| Compound | System | Method | Remark | Adsorbate charge state from Bader charge analysis (net charge, electron gain negative) [e] | Vacuum energy level shift on adsorption [eV] |
|---|---|---|---|---|---|
| adsorbed RuO4 on a bare monoclinic HfO2 (001) surface | 0.95 intact molecules per nm² | r2SCAN+rVV10 | the surface is metastable, as it has a lower form; a bond of the surface opens | -1.16 | 0.07 |